Calculated properties

hybrid DFT (HSE06) run on near-interface Si dangling bond (back-bonds to 2 Si, 1 O) with its Si replaced by Sb, Al2O3 on Si(001), 0.6 Å into the Si from interface 2, the lower (001) face of Si against Al2O3 (remark: one site in one model; this method missed its lab check) finished: isotropic Sb-121 hyperfine coupling constant of the atom with the largest spin density, charge state -1 = -75.6 MHz